Computed values

We ran r²SCAN+D4 on hexagonal Cd(OH)Cl (P63mc) and found that its net moment is 0.00 μB per atom.
We ran r²SCAN+rVV10 on rhombohedral Y2Te2S (R-3m) and found that its net moment is 0.00 μB per atom.
When cubic PbO2 (Fm-3m) is calculated with r²SCAN, the net moment is 0.00 μB per atom.
We ran r²SCAN+rVV10 on hexagonal CsRh3S4 (P6/mmm) (remark: the magnetic order is undecided) and found that its net moment is 0.00 μB per atom.
We ran GGA-PBE on cubic MgSc3N3 (Pm-3m) and found that its net moment is 0.00 μB per atom.
We ran r²SCAN+rVV10 on triclinic KSO4 (P-1) and found that its net moment is 0.00 μB per atom.
We ran PBE0 on rhombohedral Lu4V3ReO14 (R-3m) and found that its net moment is 0.27 μB per atom.
When triclinic P4S13 (P1) is calculated with r²SCAN+D4, the net moment is 0.00 μB per atom.
When inverse perovskite Ce3InN is calculated with GGA-PBE, the net moment is 0.48 μB per atom.
When orthorhombic ZrNbF8 (Cmmm) is calculated with r²SCAN, the net moment is 0.00 μB per atom.
We ran r²SCAN+U on orthorhombic LiFe2SbO6 (Fdd2) and found that its net moment is 0.00 μB per atom.
We ran r²SCAN+rVV10 on RbGeH3 (Pnma) and found that its net moment is 0.00 μB per atom.